Simulation summary

demicheleite-(Cl) (BiSCl), neutral S antisite on the Cl site, supercell of 24 atoms by PBEsol+D3 => total spin moment m<sub>s</sub> of the cell 1 μB, maximum spin magnetic moment on a single atom 0.623 μB
t-ZrO<sub>2</sub>, N incorporated on the O sublattice, 1-in-16 replacement by r2SCAN => total spin moment m<sub>s</sub> of the cell 0.999 μB
MgCd4ZnSe6 (space group Cm), neutral Cd vacancy (site 4 of 4), 36-atom cell by PBEsol+D3(BJ) (remark: doubtful: the moment doesn't fit the electron count, so bands are partly filled on this k-mesh) => total spin moment m<sub>s</sub> of the cell 0.944 μB, maximum spin magnetic moment on a single atom 0.238 μB
SiGe (space group P3m1), neutral Si vacancy, 36-atom cell by HSE06 => total spin moment m<sub>s</sub> of the cell 0.000 μB, maximum spin magnetic moment on a single atom 0.000 μB
Sc3Al2N5 (space group R-3m), neutral Sc vacancy (site 2 of 2), 40-atom cell by PBEsol (remark: doubtful) => total spin moment m<sub>s</sub> of the cell 0.304 μB, maximum spin magnetic moment on a single atom 0.035 μB
AlGaSc<sub>2</sub>O<sub>6</sub> (space group R3), Sn incorporated on the Ga sublattice, 1-in-4 replacement by revPBE => total spin moment m<sub>s</sub> of the cell 1 μB, maximum spin magnetic moment on a single atom 0.336 μB
CsLiMoO4 (space group F-43m), Mg substituting for Li, 1 in 4 by revPBE (remark: doubtful) => total spin moment m<sub>s</sub> of the cell 0.982 μB
perovskite KMgF3 (space group Pm-3m), neutral K vacancy, 40-atom cell by mBJ => total spin moment m<sub>s</sub> of the cell 1 μB, maximum spin magnetic moment on a single atom 0.052 μB